Calculated properties

With PBEsol on rescaled r2SCAN geometries, we obtain for an extra N atom in amorphous Ru80P20 (in one cell, at the most stable site, with nearby atoms Ru 1.94, Ru 1.97, Ru 2.00, Ru 2.02 Å away, without zero-point energy) (remark: not checked against measurements; a learned potential made the glass) a solution energy at the most stable site (per atom, from N2 gas) of 0.09 eV. Calculations on an additional H atom in a-Ti42C17N41 (in one cell, at the most stable site, with nearby atoms C 1.10, C 2.15, Ti 2.34 Å away, without zero-point energy) with RPBE on rescaled r2SCAN geometries (remark: not checked against measurements; a learned potential made the glass) yield a solution energy at the most stable site (per atom, from H2 gas) of -0.46 eV. Calculations on an extra He atom in amorphous Ta4N5 (in one cell, at the most stable site, with nearby atoms N 2.29, N 2.32, N 2.42, N 2.46, N 2.48, N 2.49, Ta 2.63, Ta 2.67, Ta 2.79, Ta 2.81, Ta 3.10, Ta 3.23, Ta 3.23 Å away, without zero-point energy) with r2SCAN meta-GGA (remark: not checked against measurements; a cell of the glass isn't fully settled; a learned potential made the glass) yield a solution energy at the most stable site (per atom, from He gas) of 0.88 eV. Calculations on an additional Cl atom in a-Ti42Si8N50 (in one cell, at the most stable site, with nearby atoms Ti 2.45, Ti 2.50, Ti 2.56, Ti 2.60, N 2.78, Si 2.81 Å away, without zero-point energy) with r2SCAN meta-GGA (remark: not checked against measurements; a most stable site has a host atom moved to another place, and a lower one may have been missed; a learned potential made the glass) yield a solution energy at the most stable site (per atom, from Cl2 gas) of -2.10 eV. With RPBE on rescaled r2SCAN geometries, we obtain for an extra Ar atom in amorphous Ti35Al15N50 (in one cell, at the most stable site, with nearby atoms Ti 2.57, Ti 2.58, Ti 2.58, N 2.69, Al 2.71, N 2.72, N 2.83, N 2.83, N 2.85, Ti 3.01, Ti 3.06, Ti 3.16 Å away, without zero-point energy) (remark: not checked against measurements; a most stable site has a host atom moved to another place, and a lower one may have been missed; a learned potential made the glass) a solution energy at the most stable site (per atom, from Ar gas) of 3.84 eV. With PBEsol on rescaled r2SCAN geometries, we obtain for an additional N atom in a-Ta50C25N25 (mean over cells, without zero-point energy) (remark: not checked against measurements; a most stable site has a host atom moved to another place, and a lower one may have been missed; a cell of the glass isn't fully settled; a learned potential made the glass) a solution energy at the most stable site (per atom, from N2 gas) of -2.07 eV. With RPBE on rescaled r2SCAN geometries, we obtain for an additional C atom in a-Mo2C (in one cell, at the most stable site, with nearby atoms Mo 1.99, Mo 2.02, Mo 2.10, Mo 2.13, Mo 2.16 Å away, without zero-point energy) (remark: not checked against measurements; a learned potential made the glass) a solution energy at the most stable site (per atom, from diamond) of -0.07 eV. With PBEsol on rescaled r2SCAN geometries, we obtain for an extra Cl atom in amorphous Ru37Ta37N26 (mean over cells, without zero-point energy) (remark: not checked against measurements; a most stable site has a host atom moved to another place, and a lower one may have been missed; a site's energy may be too low, if the glass itself settled; a learned potential made the glass) a solution energy at the most stable site (per atom, from Cl2 gas) of -0.40 eV. With RPBE on rescaled r2SCAN geometries, we obtain for an additional C atom in a-TaN (in one cell, at the most stable site, with nearby atoms Ta 2.09, Ta 2.16, Ta 2.20, Ta 2.22, Ta 2.31, Ta 2.40 Å away, without zero-point energy) (remark: not checked against measurements; a most stable site has a host atom moved to another place, and a lower one may have been missed; a learned potential made the glass) a solution energy at the most stable site (per atom, from diamond) of -0.95 eV. Calculations on an additional O atom in a-Cu50Ta50 (mean over cells, without zero-point energy) with r2SCAN meta-GGA (remark: not checked against measurements; the glass itself settled at a site, which makes this unsure; a most stable site has a host atom moved to another place, and a lower one may have been missed; a learned potential made the glass) yield a solution energy at the most stable site (per atom, from triplet O2 gas) of -4.18 eV. With RPBE on rescaled r2SCAN geometries, we obtain for an extra C atom in amorphous Ti47N33O20 (in one cell, at the most stable site, with nearby atoms Ti 2.04, Ti 2.08, Ti 2.11, Ti 2.13, Ti 2.18, Ti 2.29 Å away, without zero-point energy) (remark: not checked against measurements; a site's energy may be too low, if the glass itself settled; a most stable site has a host atom moved to another place, and a lower one may have been missed; a learned potential made the glass) a solution energy at the most stable site (per atom, from diamond) of -0.80 eV. With PBEsol on rescaled r2SCAN geometries, we obtain for an additional He atom in a-Ti35Al15N50 (in one cell, at the most stable site, with nearby atoms N 2.40, N 2.44, N 2.47, Al 2.51, N 2.64, Al 2.73, N 2.73, Al 2.86, Ti 2.92, Ti 2.94, Ti 2.97, Ti 2.98, Ti 3.17, Ti 3.47, Ti 3.69 Å away, without zero-point energy) (remark: not checked against measurements; the glass itself settled at a site, which makes this unsure; a learned potential made the glass) a solution energy at the most stable site (per atom, from He gas) of 0.58 eV. Calculations on an additional B atom in a-Ta36Si14N50 (in one cell, at the most stable site, with nearby atoms N 1.44, N 1.52, N 1.53, Si 2.19, Ta 2.58, Ta 2.71, Ta 2.95 Å away, without zero-point energy) with RPBE on rescaled r2SCAN geometries (remark: not checked against measurements; a learned potential made the glass) yield a solution energy at the most stable site (per atom, from α-rhombohedral B) of -0.52 eV. Calculations on an additional C atom in a-Ta50N32O18 (in one cell, at the most stable site, with nearby atoms Ta 2.09, Ta 2.10, Ta 2.20, Ta 2.21, Ta 2.22, Ta 2.27 Å away, without zero-point energy) with PBEsol on rescaled r2SCAN geometries (remark: not checked against measurements; a most stable site has a host atom moved to another place, and a lower one may have been missed; a learned potential made the glass) yield a solution energy at the most stable site (per atom, from diamond) of -1.23 eV. With PBEsol on rescaled r2SCAN geometries, we obtain for an additional He atom in a-WSi2 (mean over cells, without zero-point energy) (remark: not checked against measurements; a most stable site has a host atom moved to another place, and a lower one may have been missed; a learned potential made the glass) a solution energy at the most stable site (per atom, from He gas) of 1.17 eV. With r2SCAN meta-GGA, we obtain for an additional Cl atom in a-Ta50N32O18 (in one cell, at the most stable site, with nearby atoms Ta 2.45, Ta 2.47, Ta 2.60, O 2.68, O 2.70, O 2.79, O 2.80 Å away, without zero-point energy) (remark: not checked against measurements; a cell of the glass isn't fully settled; a most stable site has a host atom moved to another place, and a lower one may have been missed; a learned potential made the glass) a solution energy at the most stable site (per atom, from Cl2 gas) of -1.86 eV.